DFT results

crystal, system, theory, remark, result
gaseous GaMe2(vinyl), name: dimethyl(vinyl)gallium, CCSD(T)//ωB97X-D3(BJ), not checked against measurements, vertical ionization energy 9.69 eV; adiabatic ionization potential 8.73 eV
4H-carborundum, "cobalt at an interstitial site (Co_{i}), 4H polytype, charge +1, spin 1, about C3v symmetry, nucleus: Si with 4 C at 1.87 to 1.88 Å, 3.96 Å from the atom with the most spin, mean of 3 alike", HSE06, the isotropic part lacks core polarization, smallest-magnitude principal value of the ²⁹Si hyperfine tensor -14.8 MHz; middle principal silicon-29 HFC value by magnitude -14.8 MHz; silicon-29 hyperfine interaction along the principal axis of strongest coupling -20.3 MHz